tantalum nitride TaN [Fm-3m], randomly distributed Ta vacancies, 5.8 defects per 100 lattice sites, i.e. 12% of the Ta sublattice by r2SCAN on PBEsol geometries (remark: the perfect host distorts too) → rough share of the projected density of states at the Fermi level (on Ta) 85 %, rough share of the projected density of states at the Fermi level (on N) 15 %
gas-phase dissociative electron attachment e⁻ + LaCl2(NMe2) → LaCl2⁻ + NMe2 by PBE0-D3(BJ)//ωB97X-D3(BJ) (remark: not checked against measurements) → thermochemical threshold energy at 0 K 2.48 eV
amorphous In-Ga-Zn-O (In:Ga:Zn = 2:1:2), O atom (bonded to 3 In and 1 Zn; 2.84 Å from the defect) at interstitial H (charge -1; as H on metal; nearest metals In at 1.8 Å, In at 2.0 Å, In at 3.0 Å, Ga at 3.0 Å and Zn at 3.2 Å) by LAK on r2SCAN geometries (remark: such values missed their lab check; a learned potential made the glass; usually not the lowest form at this charge) → quadrupole coupling C_Q of ¹⁷O 2.33 MHz
elementary step SiH3N(CH3)2* + * → SiH2N(CH3)2* + H* on Mo(110) by RPBE//rev-vdW-DF2 (remark: it probably has a faster way to split) → activation barrier from the adsorbed reactant 0.06 eV, energy of the transition state relative to the gas-phase reactant -1.69 eV